Calculations on an O atom (bonded to 2 Ga and 1 Zn; 3.08 Å from the defect) at an O vacancy (charge +2; the missing O was bonded to 1 In, 2 Ga and 1 Zn; nearest metals In at 2.2 Å, Zn at 2.4 Å, Ga at 2.5 Å, Ga at 2.8 Å and In at 3.1 Å) in a-InGaZnO4 model prepared by cooling at 3 K/ps with HSE06 on r²SCAN geometries (remark: such values missed their lab check; a learned potential made the glass; the sign means little, as η is near 1) yield a quadrupole coupling C_Q of ¹⁷O of -6.09 MHz.